First-principles data

With r2SCAN, we obtain for monoclinic PbLaO₂Cl (space group P2₁/m) a Bader volume averaged over Pb sites of 28.7 Å3, a Bader volume averaged over La sites of 20.1 Å3, a Bader volume averaged over O sites of 15.1 Å3 and a Bader volume averaged over Cl sites of 33.2 Å3.
With r2SCAN+U+rVV10, we obtain for trigonal TlNiAsBr₆ (space group P312) an occupation n_6s per Tl atom of 2.0, a centroid of the occupied Tl 6s PDOS (E_VBM = 0) of -3.60 eV, an occupation n_6p per Tl atom of 0.8, an occupation n_3d per Ni atom of 8.3, a centroid of the occupied Ni 3d PDOS (E_VBM = 0) of -3.84 eV and an occupation n_4s per As atom of 2.0.